First-principles data

2H-MoTe2 (space group P63/mmc) by r2SCAN+rVV10 -> ρ 7.57 g cm⁻³, ΔE vs. competing phases -79 meV per atom, cohesive energy Ec 3.98 eV atom⁻¹ [experimental value: density 7780 kg/m³, cohesive energy 4.05 eV per atom (heats of formation)]
Sn8Pb7AgTe16 (space group #1) by HSEsol -> ρ 7.43 g cm⁻³, ΔE vs. competing phases 19 meV per atom
CdBa2As2 (space group #72) by r2SCAN -> ρ 5.42 g cm⁻³, ΔE vs. competing phases 37 meV per atom, cohesive energy Ec 3.30 eV atom⁻¹
ZrLu2O5 (space group #63) by r2SCAN -> ρ 7.24 g cm⁻³, ΔE vs. competing phases 37 meV per atom, cohesive energy Ec 7.36 eV atom⁻¹
Ni6AlGe (space group Fm-3m) by r2SCAN -> ρ 8.53 g cm⁻³, ΔE vs. competing phases 9 meV per atom, cohesive energy Ec 4.75 eV atom⁻¹, density of states at the Fermi level 0.65 per eV per atom
NiZr3 (space group #63) by r2SCAN -> ρ 6.93 g cm⁻³, ΔE vs. competing phases 5 meV per atom, cohesive energy Ec 5.64 eV atom⁻¹, density of states at the Fermi level 1.11 per eV per atom
Mg4NiO4(OH)2 (space group P-3m1) by r2SCAN+U+rVV10 -> ρ 3.73 g cm⁻³, ΔE vs. competing phases 24 meV per atom
Sc3YO6 (space group #73) by r2SCAN -> ρ 4.20 g cm⁻³, ΔE vs. competing phases 29 meV per atom, cohesive energy Ec 7.16 eV atom⁻¹
MgB (space group #166) by r2SCAN -> ρ 2.31 g cm⁻³, ΔE vs. competing phases 11 meV per atom, cohesive energy Ec 4.08 eV atom⁻¹, density of states at the Fermi level 0.22 per eV per atom
Ca2Ir3O8 (space group R-3m) by r2SCAN -> ρ 7.69 g cm⁻³, ΔE vs. competing phases 56 meV per atom, cohesive energy Ec 5.34 eV atom⁻¹, density of states at the Fermi level 0.23 per eV per atom
chalcopyrite MgSiAs2 (space group I-42d) by r2SCAN+rVV10 -> ρ 3.62 g cm⁻³, ΔE vs. competing phases -21 meV per atom, cohesive energy Ec 3.60 eV atom⁻¹
ErSm3O6 (space group #206) by r2SCAN -> ρ 7.50 g cm⁻³, ΔE vs. competing phases 7 meV per atom
In8Zr16ON7 (space group #164), without spin polarization by r2SCAN -> ρ 7.41 g cm⁻³, cohesive energy Ec 5.84 eV atom⁻¹, density of states at the Fermi level 0.411 per eV per atom
WPt2 (space group Immm) by r2SCAN -> ρ 20.95 g cm⁻³, ΔE vs. competing phases -75 meV per atom, cohesive energy Ec 6.79 eV atom⁻¹, density of states at the Fermi level 0.55 per eV per atom
Zr3Sc2Y3N8 (space group #166) by r2SCAN -> ρ 6.04 g cm⁻³, ΔE vs. competing phases 19 meV per atom, cohesive energy Ec 6.76 eV atom⁻¹, density of states at the Fermi level 0.22 per eV per atom
Zr2Nd2O7 (space group #227) by r2SCAN+rVV10 -> ρ 6.35 g cm⁻³, ΔE vs. competing phases -29 meV per atom [experimental value: density 6.34 g/cm³]
Sb14Te13Se8 (space group R-3) by r2SCAN+rVV10 -> ρ 6.15 g cm⁻³, ΔE vs. competing phases 6 meV per atom, cohesive energy Ec 2.86 eV atom⁻¹
AuCu2 (space group #164) by r2SCAN -> ρ 12.95 g cm⁻³, ΔE vs. competing phases 105 meV per atom, cohesive energy Ec 3.66 eV atom⁻¹, density of states at the Fermi level 0.29 per eV per atom
SnBi2Te4 (space group #166) by r2SCAN+rVV10 -> ρ 7.29 g cm⁻³, ΔE vs. competing phases 0 meV per atom, cohesive energy Ec 2.93 eV atom⁻¹ [experimental value: density 7.49 g/cm³ (trigonal, calculated from lattice parameters)]
Sr2NdTaO6 (space group P21/c) by r2SCAN -> ρ 6.70 g cm⁻³, ΔE vs. competing phases -7 meV per atom
VMnO4 (space group #15) by r2SCAN+U -> ρ 3.86 g cm⁻³, ΔE vs. competing phases 0 meV per atom
MgCaSrP2 (space group #36) by r2SCAN+rVV10 -> ρ 2.89 g cm⁻³, ΔE vs. competing phases -21 meV per atom, cohesive energy Ec 3.90 eV atom⁻¹
AlMg2AgSe4 (space group #31) by r2SCAN -> ρ 4.06 g cm⁻³, cohesive energy Ec 3.61 eV atom⁻¹
Hf3Sc2N4 (space group #12) by r2SCAN -> ρ 9.83 g cm⁻³, ΔE vs. competing phases 77 meV per atom, cohesive energy Ec 7.00 eV atom⁻¹, density of states at the Fermi level 0.34 per eV per atom